Computed values

Calculations on trigonal InAuZrCl$_{6}$ [No. 156] with DFT-LDA (remark: doubtful: it includes the strain energy of another functional's geometry) yield an energy of mixing from In2ZrCl6 and Au2ZrCl6 in the P-3m1 structure of 3.494 meV/atom.